Computed values

Task: estimate the DFT-PBEsol result for MgAg2HfTe4 [I-42m].
Answer: mean electron mass 0.69 electron masses

Q: What does DFT-r2SCAN give for hexagonal Al₃AsSb₂ [P6₃mc, No. 186]?
A: The mean electron mass is 0.14 electron masses.

Q: What does DFT (LDA) give for ScInAl2N4 [R3m]?
A: The mean electron mass is 0.56 electron masses.

Q: What does HISS give for rhombohedral CsNa₂InCl₆ (cesium sodium indium chloride) [R3, No. 146]?
A: The mean electron mass is 0.68 electron masses.

Task: estimate the DFT-r2SCAN result for rhombohedral InGa₂Al₂As₅ (indium gallium aluminum arsenide) [R3m, No. 160].
Answer: mean electron mass 0.07 electron masses

Task: estimate the DFT-PBEsol result for trigonal Ca₂MgO₃ (calcium magnesium oxide) [P-3m1, No. 164].
Answer: mean electron mass 0.66 electron masses

Task: estimate the DFT-PBEsol result for rhombohedral CsScSeTe [R3m, No. 160].
Answer: mean electron mass 0.49 electron masses

Q: What does DFT-r2SCAN give for triclinic Cs₂Hg₃Zr₂S₈ (cesium mercury zirconium sulfide) [P-1, No. 2] (remark: doubtful)?
A: The mean electron mass is 0.54 electron masses.

Task: estimate the DFT-r2SCAN result for orthorhombic CdZnGeO₄ [Pmc2₁, No. 26].
Answer: mean electron mass 0.18 electron masses

Task: estimate the WC result for CaMg2Al6C6 [P-31m].
Answer: mean electron mass 0.43 electron masses

Task: estimate the DFT-r2SCAN result for rhombohedral Ca₂BiIO₆ [R3, No. 146].
Answer: mean electron mass 0.67 electron masses

Task: estimate the DFT-r2SCAN result for LuSbO4 [C2/m].
Answer: mean electron mass 0.51 electron masses

Task: estimate the DFT-PBEsol result for trigonal AlAsGeSe [P3m1, No. 156].
Answer: mean electron mass 0.45 electron masses

Q: What does rSCAN give for monoclinic ZnInGaTe₂Se₂ [C2, No. 5] (remark: doubtful)?
A: The mean electron mass is 0.14 electron masses.

Task: estimate the HISS+SOC result for rhombohedral CsK₂BiF₆ (cesium potassium bismuth fluoride) [R3, No. 146].
Answer: mean electron mass 1.88 electron masses

Q: What does rev-vdW-DF2 give for monoclinic Na₂In₃Br₅ (sodium indium bromide) [C2/m, No. 12] (remark: doubtful)?
A: The mean electron mass is 0.42 electron masses.